First-principles data

compound & symmetry & system & method & result \\
\hline
aluminum niobate (AlNbO₄) & Pnc2 & ε_[100] = +2.4%, uniaxial & LDA & energy relative to the unstrained cell 5.388 meV/atom; uniaxial stress, positive in tension 7.301 GPa \\
Sc₃In₃GaN₇ & R3m & (0001)-plane biaxial strain: +1% & PBEsol & energy relative to the unstrained cell 3.155 meV/atom; mean in-plane stress, positive in tension 4.324 GPa \\